Computed values

formula; symmetry; system; functional; calculated band gap Eg [eV]; experiment
KTaO3; Pm-3m; +1.6% biaxial strain in the (001) plane; PBE0@PBE; 4.5; KTaO3 (Pm-3m): band gap 3.6 eV (n-type)